DFT results

- L12 TiPt3: r2SCAN formation energy -0.92 eV per atom
- WSiO4 in I41md: LDA (remark: doubtful: it includes the strain energy of another functional's geometry) formation energy -2.50 eV per atom